Computed values

B4SeS3 (P3m1) by r²SCAN, averaged at 300 K => average effective mass of holes 0.75 m_0
Mg₂BiI (R3̄m, No. 166) by r²SCAN+rVV10, averaged at 300 K => average effective mass of holes 0.73 m_0